First-principles data

When Y$_{2}$SiCl$_{2}$ (space group R-3m) is calculated with HSE06+D3, the calculated lowest direct bandgap is 0.81 eV, the calculated E$_{g}$^SOC is 0.26 eV, the ρ is 3.65 g cm⁻³ and the E$_{hull}$ (compound itself excluded from the hull) is 18 meV atom⁻¹.

We ran r2SCAN+rVV10 on SnInBr$_{3}$ (space group R3c) and found that its formation energy per atom is -0.76 eV per atom.

When a (10-16)-oriented Pt$_{3}$Ac$_{4}$Te surface (space group P6$_{3}$/mmc) is calculated with r2SCAN, the work function is 3.13 eV.

When HfCuNaSe$_{3}$ (space group Pnma) is calculated with r2SCAN, the ρ is 6.24 g cm⁻³, the E$_{hull}$ (compound itself excluded from the hull) is -20 meV atom⁻¹ and the atomisation energy per atom is 4.38 eV per atom.